TASK gives the (0001) surface of Ni2Sn3 (space group P63/mmc) (12.4 Å film) (remark: doubtful) a near-Fermi-level density of states (DOS, window half-width ≈ 0.2 eV) of 0.432 states/eV per atom.

LDA gives the (100) surface of Pt4Ni4Ga (space group I4/mmm) (7.8 Å film) a near-Fermi-level density of states (DOS, window half-width ≈ 0.2 eV) of 1.583 states/eV per atom, a spin polarisation near the Fermi level of -35.04 % and a maximum local spin moment of 0.460 μB.

PBEsol gives the (100) surface of tetragonal CoPtCu2 (space group I4/mmm) (t_film = 7.3 Å) a near-Fermi-level density of states (DOS, window half-width ≈ 0.2 eV) of 1.253 states/eV per atom, a spin polarisation near the Fermi level of -73.14 % and a maximum local spin moment of 1.825 μB.

r2SCAN gives the (10-10) surface of Ti2Co3Si (space group P63/mmc) (8.3 Å film) a near-Fermi-level density of states (DOS, window half-width ≈ 0.2 eV) of 1.057 states/eV per atom.

BEEF-vdW predicts that trigonal HfZrCSb (space group P-3m1) has a near-Fermi-level density of states (DOS, window half-width ≈ 0.2 eV) of 0.492 states/eV per atom.

HSE06 gives the (11-20) surface of Ag5Al3 (space group R3m) (7.3 Å film) a near-Fermi-level density of states (DOS, window half-width ≈ 0.2 eV) of 0.266 states/eV per atom.

HSE06 predicts that the (100) surface of orthorhombic Ta4Ga2N (space group Pbam) (t_film = 7.2 Å) has a near-Fermi-level density of states (DOS, window half-width ≈ 0.2 eV) of 0.498 states/eV per atom.

PBEsol gives the (100) surface of Hf2CoGe2 (space group P4/mbm) (12.4 Å film) a near-Fermi-level density of states (DOS, window half-width ≈ 0.2 eV) of 0.422 states/eV per atom.

PBEsol gives a (110) film of PdAuIn2 (about 12 Å thick, with Sb for the outermost In) (remark: doubtful) a near-Fermi-level density of states (DOS, window half-width ≈ 0.2 eV) of 0.330 states/eV per atom.

MS0 predicts that a slab model of the (0001) surface of Fe (about 8 Å thick, with nickel in place of the outermost iron) has a near-Fermi-level density of states (DOS, window half-width ≈ 0.2 eV) of 0.705 states/eV per atom, a spin polarisation near the Fermi level of -54.33 % and a maximum local spin moment of 2.549 μB.

HSE06 predicts that the (10-10) surface of hexagonal AuCu5 (space group P-62m) (t_film = 15.6 Å) (remark: doubtful) has a near-Fermi-level density of states (DOS, window half-width ≈ 0.2 eV) of 0.235 states/eV per atom.

HSEsol predicts that the (100) surface of Ba2As (space group I4/mmm) (12.3 Å film) has a near-Fermi-level density of states (DOS, window half-width ≈ 0.2 eV) of 0.599 states/eV per atom.

r2SCAN+SOC predicts that the (10-10) surface of Mg2Ge (space group P-62m) (6.2 Å film) (remark: doubtful) has a near-Fermi-level density of states (DOS, window half-width ≈ 0.2 eV) of 0.543 states/eV per atom.

LDA predicts that orthorhombic TaRh2 (space group Cmcm) has a near-Fermi-level density of states (DOS, window half-width ≈ 0.2 eV) of 0.668 states/eV per atom.

r2SCAN predicts that the (010) surface of TaNb2Mo3 (space group Amm2) (9.6 Å film) has a near-Fermi-level density of states (DOS, window half-width ≈ 0.2 eV) of 0.979 states/eV per atom.

optB88-vdW predicts that the (100) surface of orthorhombic TiCo5 (space group Cmmm) (t_film = 5.2 Å) (remark: doubtful) has a near-Fermi-level density of states (DOS, window half-width ≈ 0.2 eV) of 1.562 states/eV per atom, a spin polarisation near the Fermi level of -65.17 % and a maximum local spin moment of 1.672 μB.

r2SCAN predicts that the (001) surface of tetragonal Ca4Mg (space group P-421c) (t_film = 15.4 Å) (remark: doubtful) has a near-Fermi-level density of states (DOS, window half-width ≈ 0.2 eV) of 1.084 states/eV per atom.

r2SCAN gives tetragonal TaSi2C3 (space group I-4m2) a near-Fermi-level density of states (DOS, window half-width ≈ 0.2 eV) of 0.364 states/eV per atom.

PBEsol predicts that Y6In2N (space group Fm-3m) has a near-Fermi-level density of states (DOS, window half-width ≈ 0.2 eV) of 0.692 states/eV per atom, an isotropic shear modulus μ (Hill approximation) of 44.49 GPa, a VRH-averaged elastic modulus E of 109.0 GPa, an elastic tensor component C11 of 115.5 GPa, an elastic tensor component C12 of 41.17 GPa and an elastic tensor component C44 of 50.18 GPa.

LDA gives the (010) surface of orthorhombic Sc6NiZn5 (space group Cmmm) (t_film = 6.9 Å) a near-Fermi-level density of states (DOS, window half-width ≈ 0.2 eV) of 1.200 states/eV per atom.

r2SCAN predicts that the (100) surface of tetragonal Y2RhSi2 (space group P4/mbm) (t_film = 9.7 Å) has a near-Fermi-level density of states (DOS, window half-width ≈ 0.2 eV) of 0.703 states/eV per atom.

r2SCAN+SOC gives the (11-20) surface of rhombohedral Ag3Cu2Al2 (space group R3m) (t_film = 4.2 Å) a near-Fermi-level density of states (DOS, window half-width ≈ 0.2 eV) of 0.458 states/eV per atom.

HSE06 gives the (10-10) surface of Al5Si (space group P-62m) (12.7 Å film) (remark: doubtful) a near-Fermi-level density of states (DOS, window half-width ≈ 0.2 eV) of 0.367 states/eV per atom.

r2SCAN predicts that the (111) surface of Ti6Al2C (space group Fm-3m) (4.7 Å film) has a near-Fermi-level density of states (DOS, window half-width ≈ 0.2 eV) of 0.712 states/eV per atom, a spin polarisation near the Fermi level of 23.78 % and a maximum local spin moment of 0.854 μB.